{"compound": "Sn2Si6C7Ge", "space_group": "Cm, No. 8", "system": "As substitutional on C (site 2 of 7), substituted fraction x = 1/14", "method": "MS-PBEl", "remark": "doubtful: it includes the strain energy of another functional's geometry", "substitution energy [eV]": 2.82}
{"compound": "hexagonal GaInO3", "space_group": "P63/mmc, No. 194", "system": "Ni substitutional on Ga, substituted fraction x = 1/8", "method": "BEEF-vdW", "substitution energy [eV]": 3.63}
{"compound": "ZnNiRhSc", "space_group": "F-43m, No. 216", "system": "Pd substitutional on Ni, substituted fraction x = 1/8", "method": "optPBE-vdW", "substitution energy [eV]": -0.70}
{"compound": "ordered AgAlS0.5Te1.5", "space_group": "C2, No. 5", "system": "Br substitutional on S, substituted fraction x = 1/4", "method": "r2SCAN+D3(BJ)", "substitution energy [eV]": 2.03}
{"compound": "Al5Cu3Ir2", "space_group": "C2/m, No. 12", "system": "Pd substitutional on Cu (10-fold site), substituted fraction x = 1/12", "method": "r2SCAN+SOC", "remark": "doubtful: it includes the strain energy of another functional's geometry", "substitution energy [eV]": -0.86}
{"compound": "Al4Ga3As7", "space_group": "I-4m2, No. 119", "system": "Hg substitutional on Ga (site 1 of 2), substituted fraction x = 1/6", "method": "PET-OMat-S (machine-learned potential)", "substitution energy [eV]": 1.43}
{"compound": "CaLa2Se4", "space_group": "P2/m", "system": "Ag substituting for Ca, 1 in 4", "method": "BLYP", "remark": "doubtful: it includes the strain energy of another functional's geometry", "substitution energy [eV]": 4.99}
{"compound": "RhMnHf2", "space_group": "P4/mmm, No. 123", "system": "Cr substitutional on Mn, substituted fraction x = 1/8", "method": "PBEsol", "substitution energy [eV]": 0.77}
{"compound": "AlIn6P6As", "space_group": "P1, No. 1", "system": "S substitutional on P (site 4 of 6), substituted fraction x = 1/12", "method": "PBEsol", "remark": "doubtful", "substitution energy [eV]": 0.11}
{"compound": "VTi5N3", "space_group": "Cmmm, No. 65", "system": "O substitutional on N (site 4 of 4), substituted fraction x = 1/12", "method": "r²SCAN", "substitution energy [eV]": -1.49}
{"compound": "Al9Ni2Ba", "space_group": "P6/mmm, No. 191", "system": "Sn substitutional on Al (2-fold site), substituted fraction x = 1/18", "method": "MACE-MPA-0 (machine-learned potential)", "substitution energy [eV]": 0.91}
{"compound": "AlPt5Mg4", "space_group": "P4/mmm, No. 123", "system": "Zn substitutional on Al, substituted fraction x = 1/4", "method": "HSE06", "substitution energy [eV]": 0.93}